Computed values

We ran rev-vdW-DF2 on monoclinic strontium magnesium cobalt oxide (Sr$_3$MgCo$_2$O$_6$) [C2] (remark: not the ground state; doubtful: it includes the strain energy of another functional's geometry) and found that its energy of mixing from SrMgO2 and SrCoO2 in the P3121 structure is 13.50 meV/atom. We ran rev-vdW-DF2 on Sr3Mg2CoO6 [C2] (remark: doubtful: it includes the strain energy of another functional's geometry) and found that its energy of mixing from SrMgO2 and SrCoO2 in the P3121 structure is 10.00 meV/atom.